Calculated properties

Task: estimate the r²SCAN molecular dynamics result for the recoil ejection of Cl from the surface of (100) face of silicon, 2×1 reconstructed and covered with one hydrogen per dimer atom, after gaining 2.5 HCl units per square nanometer (1.18 nm² slab at 0 K, outermost Cl launched along the outward normal, 1 bond to substrate Si) (remark: this method missed its lab check on differences between elements' cohesive energies).
Answer: threshold recoil energy (at which the Cl leaves as Cl2(SiH)) 4.67 eV

Task: estimate the r²SCAN molecular dynamics result for the recoil ejection of Hf from the surface of rearranged form of bare monoclinic HfO2(001) (Hf knocked outward at 0° to the surface normal, starting 0.92 Å below the highest atom, 5 Hf-O bonds to the substrate, 1.06 nm² supercell at 0 K) (remark: not checked against measurements; may be off, as the trajectory didn't conserve energy well; it probably has to squeeze past another atom).
Answer: threshold recoil energy (at which the Hf leaves as HfO2) 14.4 eV

Q: What does r²SCAN molecular dynamics give for the recoil ejection of CuCl from the surface of initially adsorbate-free Cu(110) slab with Cl added at an areal density of 1.4 nm⁻² (kick along the outward normal to the group CuCl as a whole with ligands that it shared with its neighbours, which has 7 Cu-Cu and 1 Cl-Cu bonds to the surface and whose Cu lies 1.83 Å below the highest atom, 0.72 nm² cell at 0 K) (remark: this method missed its lab check on differences between elements' cohesive energies; the threshold for a recoil of one of its atoms alone could be quite different)?
A: The critical recoil energy is 4.34 eV and the recoil threshold in units of the frozen-atom removal energy is 1.00.

Task: estimate the r²SCAN molecular dynamics result for the recoil ejection of SiH2 from the surface of hydrogen-terminated Si0.5Ge0.5 (100)-(2×1) with singly capped dimer atoms, modified by adding 1.6 × 10¹⁴ cm⁻² of HCl (kick along the outward normal to the group SiH2 as a whole, which has 1 Si-Si and 1 Si-Ge bonds to the surface and whose Si lies 1.87 Å below the highest atom, 1.22 nm² cell at 0 K) (remark: not checked against measurements; the threshold for a recoil of one of its atoms alone could be quite different).
Answer: critical recoil energy 5.53 eV and recoil threshold in units of the frozen-atom removal energy 1.12

Task: estimate the r²SCAN molecular dynamics result for the recoil ejection of NH from the surface of β-Si3N4(0001) surface with 6.0 NH2/nm² and 6.0 NH/nm² (recoil group: whole NH, direction: outward normal, N-Si bonds to surface: 2, depth of group's N below highest atom: 2.35 Å, cell: 1.50 nm², temperature: 0 K) (remark: not checked against measurements; the threshold for a recoil of one of its atoms alone could be quite different).
Answer: critical recoil energy 11.0 eV and recoil threshold in units of the frozen-atom removal energy 1.48